{"formula": "perovskite SrTiO3 with 1 Hf for Ti in 4 formula units", "case": "(111) film clamped to the lattice of SrRuO3, space group P1, pseudocubic axes a ≤ b ≤ c", "xc": "PBEsol on r²SCAN+rVV10 geometries", "remark": "not checked against measurements; for one orientation of the dopants", "site-averaged aa component of the Sr Born effective charge tensor [e]": 2.50, "average Born dynamical charge of Sr along b [e]": 2.51, "⟨Z*cc⟩ of Sr [e]": 2.60, "site-averaged aa component of the Hf Born effective charge tensor [e]": 6.40, "average Born dynamical charge of Hf along b [e]": 6.39, "⟨Z*cc⟩ of Hf [e]": 6.53}
{"formula": "perovskite SrHfO3", "case": "(110) film at +2% biaxial strain, space group Pnma, pseudocubic axes a ≤ b", "xc": "PBEsol on r²SCAN+rVV10 geometries", "remark": "not checked against measurements", "site-averaged aa component of the Sr Born effective charge tensor [e]": 2.51, "average Born dynamical charge of Sr along b [e]": 2.51, "⟨Z*cc⟩ of Sr [e]": 2.50, "site-averaged aa component of the Hf Born effective charge tensor [e]": 5.74, "average Born dynamical charge of Hf along b [e]": 5.74, "⟨Z*cc⟩ of Hf [e]": 5.67}